Calculated properties

crystal  space group  system  theory  E(ε) − E(0) [meV/atom]  average in-plane stress (tensile positive) [GPa]
Ga4PAsSb2  Cm  +1.6% biaxial strain in the (001) plane, other dimensions held  optB88-vdW  5.217  1.901